Calculated properties

1. ScV4Ru5 (P4/mmm, no. 123), (110) surface plane, film thickness 8.5 Å: r2SCAN surface formation energy 2.32 J/m²
2. RuPdAs (F-43m, no. 216), neutral missing palladium atom, supercell of 48 atoms: r²SCAN+D3(BJ)-ATM DOS within ~0.4 eV of EF 0.531 states/eV per atom
3. Pt5AgZn6 (Cmmm, no. 65), (010) surface plane, film thickness 18.0 Å: WC computed band gap Eg 0.00 eV
4. BeZn3S2Se2 (R3m, no. 160), (11-20) surface plane, film thickness 3.8 Å: HSE06 computed smallest valence-to-conduction band gap at the same k-point 4.032 eV
5. beta-Ga2O3 (C2/m, no. 12), zirconium-for-gallium substitution (4-fold site), 1 out of 12: LDA (remark: doubtful: it includes the strain energy of another functional's geometry) substitution energy E_sub -2.32 eV
6. alpha-BaCu2Se2, (001) surface plane, film thickness 5.3 Å: HSE06 conduction band minimum below the vacuum level 2.54 eV
7. Y2CoNi4Ge3 (P-4m2, no. 115), arsenic-for-germanium substitution (5-fold site), 1 out of 9: LDA DOS within ~0.4 eV of EF 0.851 states/eV per atom, spin polarization P close to the Fermi level -19.94 %, max. atomic spin moment ms 1.405 Bohr magnetons
8. Y3FeAl3Si2 (P-62m, no. 189): r2SCAN DOS within ~0.4 eV of EF 0.442 states/eV per atom
9. D024 TiPd3 (P6_3/mmc, no. 194), antimony-for-palladium substitution (site 2 of 2), 1 out of 36: r2SCAN lattice parameter along the a axis 5.521 angstrom, c lattice constant 9.069 angstrom, average distance from the dopant site to its 12 nearest neighbors 2.825 angstrom, relative variation of the volume per atom 1.213 %
10. Cd2HgSSe2 (P3m1): Stillinger-Weber (force field) Hill shear modulus 29.26 GPa, Young's modulus (Voigt–Reuss–Hill average) 74.77 GPa, stiffness matrix element C11 97.53 GPa, stiffness matrix element C12 35.88 GPa, stiffness matrix element C13 33.78 GPa, stiffness matrix element C33 102.5 GPa
11. BiSbTe3, neutral bismuth-on-antimony antisite in a sheet, vs. pure elements, 20 atoms/cell: r2SCAN formation enthalpy -0.32 eV
12. Zr3PdZn2 (P4/mmm, no. 123): optB88-vdW DOS within ~0.4 eV of EF 0.802 states/eV per atom
13. K2TaNbO6 (Cm), neutral K vacancy (site 1 of 2), 30-atom cell: r2SCAN average outward displacement of the defect's nearest neighbors 0.022 angstrom, largest host-atom relaxation distance 0.147 angstrom
14. Hf3ZrC4 (P4/mmm, no. 123), (110) surface plane, film thickness 11.6 Å: HSE06 WF 4.22 eV
15. Cu10Sn3 (P6_3/m, no. 176), antimony-for-tin substitution, 1 out of 6: PBEsol DOS within ~0.4 eV of EF 0.243 states/eV per atom
16. Al7P3As4 (P1, no. 1): r2SCAN lattice parameter along the a axis 3.953 angstrom, lattice constant b 6.844 angstrom, c lattice constant 11.85 angstrom
17. Pt4Se3S (Pm-3m, no. 221): SevenNet-l3i5 (machine-learned potential) elastic-constant Debye temperature TD 212.6 K
18. InAl2PSb2 (P3m1), (11-20) surface, 4.3 Å film: HSE06 average distance from each atom to its closest neighbor 2.499 angstrom, film thickness measured between the outermost atomic centers 3.234 angstrom, shortest interatomic distance d_min 2.293 angstrom
19. ScAu8Ga2 (C2/m): r2SCAN DOS within ~0.4 eV of EF 0.280 states/eV per atom
20. Mn2Rh3Ge (P-3m1, no. 164), (11-20) surface plane, film thickness 6.4 Å: r2SCAN WF 4.53 eV
21. Cs2GeBr6 (Fm-3m): r²SCAN+SOC (remark: doubtful: it includes the strain energy of another functional's geometry) E_form -1.42 eV per atom
22. BaLaNi2As2 (P-3m1), (11-20) surface, 6.2 Å film: r2SCAN WF 3.26 eV
23. Mg5Ga4Al4 (I4/m, no. 87), (100) surface plane, film thickness 7.7 Å: PBEsol surface formation energy 0.93 J/m²
24. YFe2GeP (I4mm, no. 107), neutral germanium-on-phosphorus antisite, vs. pure elements, 25 atoms/cell: HSE06 (remark: doubtful: it includes the strain energy of another functional's geometry) formation enthalpy 1.81 eV